Calculations on the orthorhombic Nb2VSi6 (001) surface [C222] (film 6.5 angstroms in thickness) with DFT (r2SCAN) yield a computed band gap of 0.00 eV.